When LiPr(CO3)2 in C2/c is calculated with r2SCAN shifted to the HSE06 gap (remark: 4f levels left out), the direct-transition absorption onset at α = 1 × 10⁴ cm⁻¹ is 7.01 eV, the calculated E_onset − E_g is 0.24 eV, the direct-transition absorption onset at α = 10 × 10⁴ cm⁻¹ is 7.57 eV, the 589 nm absorption coefficient due to k-conserving transitions is 0.00 per μm and the η_max of an ideal 0.5 μm thick solar cell (direct transitions only) is 0.0 %. When NH₄HF₂ in Pmna is calculated with r2SCAN+rVV10 shifted to the HSE06 gap, the direct-transition absorption onset at α = 1 × 10⁴ cm⁻¹ is 9.47 eV, the calculated E_onset − E_g is 0.18 eV, the direct-transition absorption onset at α = 10 × 10⁴ cm⁻¹ is 10.02 eV, the 589 nm absorption coefficient due to k-conserving transitions is 0.00 per μm and the η_max of an ideal 0.5 μm thick solar cell (direct transitions only) is 0.0 %. When C₁₄H₁₈N₁₂NiO₈ in P1̄ is calculated with r2SCAN+rVV10 shifted to the HSE06 gap, the direct-transition absorption onset at α = 1 × 10⁴ cm⁻¹ is 4.01 eV, the calculated E_onset − E_g is 0.33 eV, the direct-transition absorption onset at α = 10 × 10⁴ cm⁻¹ is 5.13 eV, the 589 nm absorption coefficient due to k-conserving transitions is 0.00 per μm and the η_max of an ideal 0.5 μm thick solar cell (direct transitions only) is 0.2 %. We ran r2SCAN shifted to the HSE06 gap on CaGeF₆ in P312 and found that its direct-transition absorption onset at α = 1 × 10⁴ cm⁻¹ is 9.19 eV, its calculated E_onset − E_g is 0.27 eV, its direct-transition absorption onset at α = 10 × 10⁴ cm⁻¹ is 9.59 eV, its 589 nm absorption coefficient due to k-conserving transitions is 0.00 per μm and its η_max of an ideal 0.5 μm thick solar cell (direct transitions only) is 0.0 %. When Ta₂UO₈ in C2/m is calculated with r2SCAN shifted to the HSE06 gap, the direct-transition absorption onset at α = 1 × 10⁴ cm⁻¹ is 4.06 eV, the calculated E_onset − E_g is 0.04 eV, the direct-transition absorption onset at α = 10 × 10⁴ cm⁻¹ is 4.30 eV, the 589 nm absorption coefficient due to k-conserving transitions is 0.00 per μm and the η_max of an ideal 0.5 μm thick solar cell (direct transitions only) is 0.0 %. When CaSrTl₂Br₆ in R3 is calculated with r2SCAN shifted to the HSE06 gap + spin-orbit coupling, the direct-transition absorption onset at α = 1 × 10⁴ cm⁻¹ is 4.67 eV, the calculated E_onset − E_g is 0.12 eV, the direct-transition absorption onset at α = 10 × 10⁴ cm⁻¹ is 4.67 eV, the 589 nm absorption coefficient due to k-conserving transitions is 0.00 per μm and the η_max of an ideal 0.5 μm thick solar cell (direct transitions only) is 0.0 %. When ZnLi₂H₄ in Pnma is calculated with r2SCAN shifted to the HSE06 gap, the direct-transition absorption onset at α = 1 × 10⁴ cm⁻¹ is 5.20 eV, the calculated E_onset − E_g is 0.79 eV, the direct-transition absorption onset at α = 10 × 10⁴ cm⁻¹ is 5.36 eV, the 589 nm absorption coefficient due to k-conserving transitions is 0.00 per μm and the η_max of an ideal 0.5 μm thick solar cell (direct transitions only) is 0.0 %. When LiGa(BO₃)(OH)·H₂O in Cc is calculated with r2SCAN+rVV10 shifted to the HSE06 gap, the direct-transition absorption onset at α = 1 × 10⁴ cm⁻¹ is 6.88 eV, the calculated E_onset − E_g is 0.41 eV, the direct-transition absorption onset at α = 10 × 10⁴ cm⁻¹ is 7.61 eV, the 589 nm absorption coefficient due to k-conserving transitions is 0.00 per μm and the η_max of an ideal 0.5 μm thick solar cell (direct transitions only) is 0.0 %.